Calculated properties

With BEEF-vdW on rev-vdW-DF2 geometries, we obtain for an ordered monolayer of the phosphonic acid C6H7O3P (R-PO(OH)2 → RPO3H* + ½ H2, R = phenyl) on bare Cu(100) (5.26 molecules per nm², 2 per cell) (remark: not checked against measurements) a substrate work function before coating of 4.74 eV.